Calculated properties

Hg3BeSe4 in I-42m; r2SCAN+rVV10; mass density: 7.59 g/cm3; formation energy with respect to competing phases: 38 meV/atom; cohesive energy per atom: 2.50 eV per atom